Calculated properties

Within DFT-LDA, hexagonal Ni$_3$Ta$_4$ (P6/mmm) is found to have a formation energy from the elements of -0.2 eV atom⁻¹.